DFT results

We ran HSE06 on r2SCAN geometries on an In atom (neighbours O at 2.11, 2.17, 2.20, 2.25 and 2.30 Å; H at 1.92 Å; nearest metal Ga at 3.11 Å; 1.92 Å from the defect) at an O vacancy holding one H (charge +1; as H on metal; the missing O was bonded to 3 In and 1 Ga; nearest metals In at 2.2 Å, Ga at 2.3 Å, In at 2.3 Å, In at 2.7 Å and Ga at 3.6 Å) in amorphous-phase InGaZnO4 (remark: such values missed their lab check, which had only other elements; a learned potential made the glass) and found that its QCC C_Q for In-115 is 156 MHz and its quadrupolar asymmetry parameter ηQ is 0.52.